Computed values

We ran r2SCAN+D3(BJ) on VClBr3 (space group Pmn21) (at 0.5 GPa) and found that its longest center-to-vertex distance in the Cl coordination polyhedron is 2.136 Å and its relative change in volume ΔV/V_0 is -4.851 %.
We ran HSE06+D3 on C2 Cl2 F1 N1 S1 (space group P2₁2₁2₁) (biaxial ε_∥ = +3.6%, (001) plane) and found that its longest center-to-vertex distance in the Cl coordination polyhedron is 1.750 Å and its strain component in the direction normal to (001) is -2.832 %.
When C₈H₂Cl₄O₄ (space group C2/m) (at a pressure of 3 GPa) is calculated with HSE06+D3, the longest center-to-vertex distance in the Cl coordination polyhedron is 1.692 Å and the relative change in volume ΔV/V_0 is -17.93 %.
When As1 Cl2 F1 (space group Cm) (at a pressure of 1 GPa) is calculated with rev-vdW-DF2, the longest center-to-vertex distance in the Cl coordination polyhedron is 2.246 Å and the relative change in volume ΔV/V_0 is -8.724 %.
When C₆H₁₀Cl₄N₄Pt (space group P1̄) is calculated with HSE06+D3, the longest center-to-vertex distance in the Cl coordination polyhedron is 2.303 Å.
We ran r2SCAN+D3(BJ) on C₄H₈Cl₂N₈Zn (space group P2₁/c) (at a pressure of 3 GPa) and found that its longest center-to-vertex distance in the Cl coordination polyhedron is 2.491 Å and its relative change in volume ΔV/V_0 is -12.78 %.
We ran r2SCAN+D3(BJ) on Cl7 Fe1 Te1 (space group P1) (at a pressure of 8 GPa) and found that its longest center-to-vertex distance in the Cl coordination polyhedron is 2.325 Å and its relative change in volume ΔV/V_0 is -23.31 %.
We ran HSE06+D3 on C2 Cl4 N3 P1 (space group Cmcm) and found that its longest center-to-vertex distance in the Cl coordination polyhedron is 1.962 Å.
When C₉H₄Cl₃IO (space group P1̄) (at a pressure of 3 GPa) is calculated with r2SCAN+D3(BJ), the longest center-to-vertex distance in the Cl coordination polyhedron is 1.723 Å and the relative change in volume ΔV/V_0 is -15.05 %.
When C16H4Cl4N4 (space group P-1) (at 1 GPa) is calculated with HSE06+D3, the longest center-to-vertex distance in the Cl coordination polyhedron is 1.702 Å and the relative change in volume ΔV/V_0 is -7.489 %.
We ran r2SCAN+rVV10 on Ta2GaCl6 (space group C2/m) (-1.5% biaxial strain in the (001) plane) and found that its longest center-to-vertex distance in the Cl coordination polyhedron is 2.540 Å and its strain component in the direction normal to (001) is 0.542 %.
When CH₂ClI (space group Pna2₁) is calculated with r2SCAN+D3(BJ), the longest center-to-vertex distance in the Cl coordination polyhedron is 1.771 Å.
When C₆H₁₆Al₂Cl₄N₂ (space group P1̄) (at a pressure of 0.5 GPa) is calculated with r2SCAN+D3(BJ), the longest center-to-vertex distance in the Cl coordination polyhedron is 2.114 Å and the relative change in volume ΔV/V_0 is -3.966 %.
When C6H8Cl6Cu2N4 (space group P-1) (-2.4% biaxial strain in the (001) plane) is calculated with r2SCAN+D3(BJ) (remark: not the ground state), the longest center-to-vertex distance in the Cl coordination polyhedron is 2.720 Å and the strain component in the direction normal to (001) is 2.056 %.
When C₁₈H₁₀Cl₂O₂Se₂ (space group P1̄) (at a pressure of 2 GPa) is calculated with r2SCAN+D3(BJ), the longest center-to-vertex distance in the Cl coordination polyhedron is 1.734 Å and the relative change in volume ΔV/V_0 is -9.884 %.
We ran HSE06+D3 on elemental chlorine (space group Cmce) and found that its longest center-to-vertex distance in the Cl coordination polyhedron is 1.971 Å.
We ran r2SCAN+D3(BJ) on C4 Cl4 S3 (space group P1̄) and found that its longest center-to-vertex distance in the Cl coordination polyhedron is 2.071 Å.
When C12H16Cl2AuN4O2 (space group P-1) (+0.8% biaxial strain in the (001) plane) is calculated with r2SCAN+D3(BJ), the longest center-to-vertex distance in the Cl coordination polyhedron is 2.670 Å and the strain component in the direction normal to (001) is -0.459 %.
When C₁₀H₅ClO₃ (space group P1̄) (at a pressure of 4 GPa) is calculated with r2SCAN+D3(BJ), the longest center-to-vertex distance in the Cl coordination polyhedron is 1.727 Å and the relative change in volume ΔV/V_0 is -15.27 %.
We ran HSE06+D3 on Al2 C6 Cl10 N2 S4 (space group P1̄) (at a pressure of 1.5 GPa) and found that its longest center-to-vertex distance in the Cl coordination polyhedron is 2.166 Å and its relative change in volume ΔV/V_0 is -11.01 %.
We ran r2SCAN+rVV10 on C12H36Cl12O6S6Tc3 (space group P-1) (at 3 GPa) and found that its longest center-to-vertex distance in the Cl coordination polyhedron is 2.765 Å and its relative change in volume ΔV/V_0 is -14.56 %.